| crystal | symmetry | method | computed least direct gap [eV] |
|---|---|---|---|
| tetragonal scheelite bismuth vanadate | I41/a, tetragonal | r2SCAN+rVV10 | 2.45 |
| IrSbP | Pc | DFT-HSE06 | 1.49 |